First-principles data

A neutral indium vacancy (VIn) (site 2 of 4) in triclinic In<sub>4</sub>P<sub>3</sub>Sb (P1, triclinic) (calculated in a cell of 32 atoms) was studied in r²SCAN, where its mean outward shift of the defect site's first shell of neighbours equals -0.669 Å and its largest shift of a host atom equals 2.399 Å.